Computed values

crystal  symmetry  functional  V/N [Å^3/atom]
W₇Mo₂Ge  R3̄m, rhombohedral  r2SCAN  15.7